a-HfO₂ with a surface OH coverage of 6.7 per nm², reaction [C6H6N]* + HfI4 → I* + [C6H6N]HfI3 at a full inhibitor layer of aniline (bound by aniline + OH* → C6H6N* + H2O; 4.2 per nm²), 1.19 nm² periodic slab, gas held at 10 Pa by transition-state theory on ωB97M-V//r2SCAN+rVV10 (remark: not checked against measurements; from a constrained structure, not a true saddle; one patch of a glass that a learned potential made; with estimated vibrations) → Arrhenius activation energy of the reaction from the adsorbed state (250 °C) 0.94 eV, log10 of the rate constant of the reaction from the adsorbed state in s⁻¹ (250 °C) 2.9, log10 of the reverse rate constant in s⁻¹ (250 °C) 2.1, log10 of the reaction probability per collision (250 °C) -9.0
a-SiO₂ with a surface OH coverage of 4.1 per nm², reaction O-[C4H12NSi]* + HfCp2Me2 → O-Hf(C5H5)2Me* + [C4H12NSi]Me (HfCp2Me2 = bis(cyclopentadienyl)dimethylhafnium) at a full inhibitor layer of bis(dimethylamino)dimethylsilane (bound by SiMe2(NMe2)2 + H* → SiC4H12N* + C2H7N; 2.1 per nm²), less one molecule per cell,, simulation cell cross-section 1.45 nm² by HSE06-D3(BJ)//r2SCAN+rVV10 (remark: not checked against measurements; one patch of a glass that a learned potential made; the reference layer relaxed to a lower form; the slab has a lower form) → reaction energy (from the separated reactants to the adsorbed products) -0.41 eV, reaction energy (from the separated reactants to the separated products) -0.37 eV
the aqueous cleavage of the Al-O bond of [Al(OH)3-OSi(OH)3]⁻ (a cluster model of a silicate of Al) by HF with H3O⁺, 3 further explicit waters, etchant at 1 mol/L, its parts already together, a path on which the metal first binds the new group by LC-ωPBE-D3(BJ)/SMD//B3LYP-D4 (remark: this method missed its lab check; in ωB97M-V/SMD it lies below a neighboring minimum, so is no barrier from that side; includes the metal's uptake of water; the metal may hold too few waters; forms with a further bridge, which can be much lower, were left out) → Gibbs energy of the second transition state relative to the separated reactants (H transfer, 25 °C) -46.9 kJ/mol
W(CO)₆ on W(110) by rev-vdW-DF2 → shortest bond from adsorbate O to surface W 2.31 Å, longest W-C bond length within the adsorbate 2.07 Å, longest C-O bond length within the adsorbate 1.17 Å
Ta₂N in P3̄1m, Si interstitial by RPBE on r2SCAN geometries (remark: not checked against measurements; it pushes an atom of N off its site) → solution energy (against bulk Si) 4.20 eV
normal As-As bond close to the interface between Al₂O₃ and the As-terminated In₀.₅Ga₀.₅As(001) surface, 1.2 Å into the In0.5Ga0.5As from interface 1, the upper As-terminated (001) face of In0.5Ga0.5As against Al2O3, total charge 0, reaction: among the atoms of As-As + HF, a step that breaks As-As, Al-O and F-H and forms As-As, As-H, Al-F and Al-F by HISS (remark: one path at one site in one model; a more direct path may be much lower; an end point may not be fully relaxed; not checked against measurements) → forward barrier 0.24 eV, reverse barrier 2.01 eV
Ta impurity at the Σ5 (210)[001] symmetric tilt grain boundary in face-centered cubic Cu, one solute per 0.86 nm² of boundary area by GGA-PBEsol (remark: only its sign in r2SCAN was checked against measurements) → Rice-Wang change in the work of separation per solute atom (negative if embrittling) (solute at its most stable site on either fracture surface) 0.14 eV
amorphous InGaZnO4 of low density (5.53 g/cm³), O atom (bonded to 1 In, 1 Ga and 2 Zn at 1.84 to 2.34 Å), defect-free, quenched sample 2 by r2SCAN with semicore states (remark: such values missed their lab check; a learned potential made the glass) → quadrupole coupling C_Q of ¹⁷O 3.62 MHz
Si dangling bond (backed by three N) with added Cl near the interface of SiO2 on Si3N4, 6.8 Å deep in a-Si₃N₄, measured from interface 1 by HSE06 hybrid DFT (remark: one site in one model; the glass itself may hold the carrier; a lower structure may be missing; the passivant doesn't stay bonded at the defect; the defect moves or rebonds away from this site; this method missed its lab check) → transition level above valence band of amorphous Si3N4 (+2/0) 0.59 eV
Ag at the (101̄1)[12̄10] symmetric tilt grain boundary in hcp Ru, segregant areal density 1.52 nm^-2 by GGA-PBEsol (remark: the same calculation in r2SCAN missed its lab check) → segregation energy from its most stable site in bulk Ru (negative if bound) (most stable site) -0.29 eV
an O vacancy near the interface of amorphous SiO2 on amorphous InGaZnO4 (model 2), 0.5 Å into the amorphous SiO2 from interface 2, at a site bonded to 1 Si + 2 Zn, Fermi level at the VBM of amorphous InGaZnO4, against O2 molecules by HISS (remark: one site in one model; includes a wider rearrangement of the stack; not converged with the cell's size; not checked against measurements) → formation energy (charge +2) -1.28 eV
substitutional Al on Rh sites at the RhAl(110)/O-terminated α-quartz SiO₂(0001) coincidence interface, 10:6 surface-cell coincidence at 0° rotation, SiO₂ strained by 0.9% and -1.1%, one antisite atom per 1.25 nm² by RPBE (remark: the same calculation in r2SCAN missed its lab check; an idealized interface, with no sites tried inside the SiO2; the partner has distorted; the conductor would break within itself first; the fracture surfaces are metastable; the bare oxygen-rich face may have a lower form) → Rice-Wang change in the work of separation per antisite atom (negative if embrittling) (antisite atom on the RhAl fracture surface) 0.83 eV
Si-terminated C49-TiSi₂(021) (unit cell with a < c < b) with an adsorbed layer of CH₃CH(CH₃)O, cell cross-section 1.36 nm^2 by rev-vdW-DF2 (remark: not checked against measurements; a forced packing, past saturation; may be far too high, as forms that rebuild the surface were set aside) → mean formation energy per adsorbate (7.4 per nm², against CH4(g), H2O(g) and H2(g)) 1.92 eV
electron-attachment-induced dissociation of gaseous SnF into F⁻ and a neutral tin atom by r2SCAN-D4//ωB97X-D3(BJ) (remark: not checked against measurements; an atom's spin-orbit lowering may be too small) → thermochemical threshold energy at 0 K 1.69 eV
the reaction CH3CCH* → CH3CC* + H* on Si-terminated TaSi2(10-12) by harmonic transition-state theory on optB88-vdW//rev-vdW-DF2 (remark: the same calculation in rev-vdW-DF2 missed its lab check on barriers; the surface itself rearranges) → log10 of the forward rate constant in s⁻¹ (200 °C) 4.1, log10 of the forward rate constant in s⁻¹ (300 °C) 5.8, log10 of the forward rate constant in s⁻¹ (400 °C) 7.0, log10 of the backward rate constant in s⁻¹ (300 °C, per site at unit coverages) 4.5, log10 of the reaction probability per collision from the gas (300 °C) 0.0
bare TiN(100) vs. amorphous SiO₂ (4.1 OH nm⁻²), initial uptake of bis(ethylbenzene)molybdenum after the inhibitor ethanol (100 Pa; a layer with a one-molecule gap in each cell wherever it stays), precursor pressure at the surface 10 Pa by transition-state theory on optB88-vdW//r2SCAN+rVV10 (no better than guessing on published processes) (remark: r2SCAN+rVV10 missed its lab check on sticking probabilities; first steps on ideal surfaces, not a film's selectivity; one patch of a glass that a learned potential made; the limits are for a further step that takes 1 s or no time; the slab has a lower form; this approach missed its lab check on selectivity; uptake on SiO2 is rough; uptake on TiN(100) is rough) → lower limit of log10 of the uptake rate on TiN(100) over that on SiO2 (150 °C) -22.9, lower limit of log10 of the uptake rate on TiN(100) over that on SiO2 (250 °C) -17.6, lower limit of log10 of the uptake rate on TiN(100) over that on SiO2 (350 °C) -14.7, upper limit of log10 of the uptake rate on TiN(100) over that on SiO2 (150 °C) -19.7, upper limit of log10 of the uptake rate on TiN(100) over that on SiO2 (250 °C) -13.3, upper limit of log10 of the uptake rate on TiN(100) over that on SiO2 (350 °C) -8.9
wurtzite AlN in P6₃mc, Al-site Bi by r2SCAN with HSE06 band edges → zero phonon line (electron capture at charge +1) 2.95 eV, relaxation energy (electron capture at charge +1) 0.66 eV, mean phonon energy (electron capture at charge +1) 84 meV, lower bound on the Huang Rhys factor (electron capture at charge +1) 7.8, classical barrier to nonradiative capture (electron capture at charge +1) 2.01 eV, emission width at 300 K (electron capture at charge +1) 0.57 eV
ReAl₆ in Cmcm, missing Al atom, the 8f Al site by PBEsol + dilute-defect thermodynamics (remark: not checked against measurements) → effective formation energy at low temperature (stoichiometric crystal) 1.23 eV
bulk SiGe (F-43m) in which Ga substitutes for 6.25% of the Ge (N_Ga = 1.5×10²¹ cm⁻³), ordered alloy phase, periodic dopants in the neutral charge state, undoped r2SCAN lattice vectors, spin-orbit effects omitted by r2SCAN meta-GGA (remark: not checked against measurements) → band velocity relative to the undoped band's (corrected for the array's band folding, at the Fermi surface) 1, spectral weight kept by the unfolded band (at the Fermi surface) 86 %, share of the band on Ga (at the Fermi surface) 7.9 %, share of the band on the replaced atom before doping (at the Fermi surface) 3.7 %
one absorbed water molecule (undissociated or split into a hydroxyl pair) in an amorphous oxide with cation ratio In:Ga:Zn = 4:2:3, at a site beside a void where it rests at charge 0 as two hydroxyls, with O bonded to In at 2.19 Å, In at 2.19 Å, Ga at 2.29 Å, and O bonded to In at 2.13 Å, In at 2.16 Å, Fermi level at the conduction band minimum, against water vapour by HSE06 hybrid DFT (remark: a learned potential made the glass; not checked against measurements, and a related check on crystals missed; without dispersion; one site in one model) → formation energy (charge 0) -0.46 eV
one Au atom on free-standing pristine graphene by RPBE on r2SCAN+rVV10 geometries (remark: the same calculation in r2SCAN+rVV10 missed its lab check) → binding energy (at its deepest site, against the free atom, positive if bound) -0.21 eV, energy relative to the free atom (at the transition state for passing through) 10.12 eV
the gas-phase dissociation TeEt2 → TeEt + C2H5 by r2SCAN-D4//ωB97X-D3(BJ) (remark: not checked against measurements) → bond dissociation energy at 0 K 1.93 eV
gas-phase reaction GeMe3(NCO) → GeMe3 + NCO by a collision-limit estimate on r2SCAN-D4//PBE0-D3(BJ) (remark: not checked against measurements) → log10 of an upper bound on the high-pressure rate constant in s⁻¹ (200 °C) -28.8, log10 of an upper bound on the high-pressure rate constant in s⁻¹ (300 °C) -20.6, log10 of an upper bound on the high-pressure rate constant in s⁻¹ (400 °C) -14.9
the gas-phase dissociation SI → S + I by B2GP-PLYP-D3(BJ)//ωB97X-D3(BJ) (remark: not checked against measurements) → bond dissociation energy at 0 K 2.10 eV